Calculated properties

We ran v2-sregTM on tetragonal GaV4Ge [P4/mmm] and found that its density of electronic states g(E) within roughly 0.2 eV on either side of the Fermi level is 0.759 states/eV per atom. When HfCoZn [Cmcm] (+0.75% uniaxial strain along [100]) is calculated with r²SCAN, the density of electronic states g(E) within roughly 0.2 eV on either side of the Fermi level is 0.490 states/eV per atom, the E(ε) − E(0) is 0.376 meV/atom and the uniaxial stress (tension positive) is 1.171 GPa. When trigonal NbHf2C3 [P-3m1] (+0.8% uniaxial strain along [0001]) is calculated with HSE, the density of electronic states g(E) within roughly 0.2 eV on either side of the Fermi level is 0.202 states/eV per atom, the E(ε) − E(0) is 1.171 meV/atom and the uniaxial stress (tension positive) is 3.925 GPa. We ran HSE on trigonal LuLa2O3 [P-3m1] and found that its density of electronic states g(E) within roughly 0.2 eV on either side of the Fermi level is 0.393 states/eV per atom. We ran LDA (VWN) on hexagonal AgBaGe [P-6m2] and found that its density of electronic states g(E) within roughly 0.2 eV on either side of the Fermi level is 0.934 states/eV per atom and its ⟨vF⟩ is 3.208 10⁵ m/s. We ran HSE12 on C11b AlCr2 [I4/mmm] (+2% uniaxial strain along [100], other dimensions held) and found that its density of electronic states g(E) within roughly 0.2 eV on either side of the Fermi level is 0.382 states/eV per atom, its ⟨vF⟩ is 5.723 10⁵ m/s, its E(ε) − E(0) is 6.369 meV/atom and its uniaxial stress (tension positive) is 8.117 GPa. When tetragonal Pd3Rh [I4/mmm] is calculated with LDA+SOC, the density of electronic states g(E) within roughly 0.2 eV on either side of the Fermi level is 1.972 states/eV per atom, the highest spin magnetic moment among all atomic sites is 0.499 μB and the maximum magnitude of the site-projected orbital moment is 0.031 μB. We ran r2SCAN+rVV10 on Mo2CrMn3 [R-3m] (+1% biaxial strain in the (0001) plane, other dimensions held) and found that its density of electronic states g(E) within roughly 0.2 eV on either side of the Fermi level is 1.375 states/eV per atom, its E(ε) − E(0) is 5.109 meV/atom and its average in-plane stress (tensile positive) is 6.403 GPa. When orthorhombic ordered Sn0.375Si0.125Ge0.5 [Pmm2] (at 3 GPa) is calculated with LDA, the density of electronic states g(E) within roughly 0.2 eV on either side of the Fermi level is 0.075 states/eV per atom. When orthorhombic CuAlWNb [Pmm2] is calculated with HISS, the density of electronic states g(E) within roughly 0.2 eV on either side of the Fermi level is 0.416 states/eV per atom and the ⟨vF⟩ is 4.209 10⁵ m/s. We ran r²SCAN on orthorhombic Sn2Ba [Imma] and found that its density of electronic states g(E) within roughly 0.2 eV on either side of the Fermi level is 0.359 states/eV per atom. When trigonal SnBe3S2Te2 [P3m1] (at 6 GPa) is calculated with HSE, the density of electronic states g(E) within roughly 0.2 eV on either side of the Fermi level is 0.177 states/eV per atom. When tetragonal In2AuTi [P4/mmm] (-3.6% uniaxial strain along [001]) is calculated with rev-vdW-DF2, the density of electronic states g(E) within roughly 0.2 eV on either side of the Fermi level is 0.551 states/eV per atom, the ⟨vF⟩ is 4.168 10⁵ m/s, the E(ε) − E(0) is 7.169 meV/atom and the uniaxial stress (tension positive) is -3.051 GPa. When trigonal TiSeTe [P3m1] (on the lattice of MnSeTe) is calculated with rVV10, the density of electronic states g(E) within roughly 0.2 eV on either side of the Fermi level is 0.482 states/eV per atom and the ⟨vF⟩ is 2.677 10⁵ m/s. When orthorhombic GaMg2Si [Amm2] (-2.25% uniaxial strain along [100]) is calculated with HSE, the density of electronic states g(E) within roughly 0.2 eV on either side of the Fermi level is 0.157 states/eV per atom, the ⟨vF⟩ is 10.43 10⁵ m/s, the E(ε) − E(0) is 3.768 meV/atom and the uniaxial stress (tension positive) is -2.898 GPa. When Sn4S5 [I4/m] (+2.4% biaxial strain in the (110) plane) is calculated with r²SCAN, the density of electronic states g(E) within roughly 0.2 eV on either side of the Fermi level is 0.390 states/eV per atom, the E(ε) − E(0) is 6.616 meV/atom and the average in-plane stress (tensile positive) is 1.439 GPa. We ran HSE on rhombohedral ordered W0.4Mo0.6 [R-3m] and found that its density of electronic states g(E) within roughly 0.2 eV on either side of the Fermi level is 0.393 states/eV per atom. When tetragonal NiPdNbTa [P4mm] is calculated with GGA-PBEsol, the density of electronic states g(E) within roughly 0.2 eV on either side of the Fermi level is 0.644 states/eV per atom, the ⟨vF⟩ is 3.732 10⁵ m/s, the Hill shear modulus is 61.62 GPa, the Young's modulus (Voigt–Reuss–Hill average) is 168.9 GPa, the elastic modulus C11 is 255.1 GPa and the elastic modulus C12 is 222.3 GPa. When Hf2Mn3Fe [R-3m] (+2% uniaxial strain along [0001], other dimensions held) is calculated with GGA-PBEsol, the density of electronic states g(E) within roughly 0.2 eV on either side of the Fermi level is 0.950 states/eV per atom, the spin polarization near the Fermi level is 5.57 %, the highest spin magnetic moment among all atomic sites is 1.558 μB, the E(ε) − E(0) is 5.622 meV/atom and the uniaxial stress (tension positive) is 6.482 GPa. When trigonal Ga2NAs [P3m1] (+1% biaxial strain in the (0001) plane, other dimensions held) is calculated with LDA, the density of electronic states g(E) within roughly 0.2 eV on either side of the Fermi level is 0.135 states/eV per atom, the E(ε) − E(0) is 2.276 meV/atom and the average in-plane stress (tensile positive) is 2.275 GPa. When B2 TiRu [Pm-3m] (-1.5% uniaxial strain along [111]) is calculated with OFR2, the density of electronic states g(E) within roughly 0.2 eV on either side of the Fermi level is 0.234 states/eV per atom, the ⟨vF⟩ is 7.267 10⁵ m/s, the E(ε) − E(0) is 2.861 meV/atom and the uniaxial stress (tension positive) is -3.913 GPa. We ran MS2 on tetragonal PtCaSiGe2 [I4mm] and found that its density of electronic states g(E) within roughly 0.2 eV on either side of the Fermi level is 0.321 states/eV per atom. We ran HSE on orthorhombic Ga2In2N3As [Pmm2] (+3.6% biaxial strain in the (010) plane, other dimensions held) and found that its density of electronic states g(E) within roughly 0.2 eV on either side of the Fermi level is 0.083 states/eV per atom, its E(ε) − E(0) is 34.50 meV/atom and its average in-plane stress (tensile positive) is 8.995 GPa. When 1T-PtSe2 [P-3m1] is calculated with LDA (remark: doubtful: it relaxed to a cell whose proportions differ from the given one's by over 8%), the density of electronic states g(E) within roughly 0.2 eV on either side of the Fermi level is 0.276 states/eV per atom and the ⟨vF⟩ is 4.823 10⁵ m/s.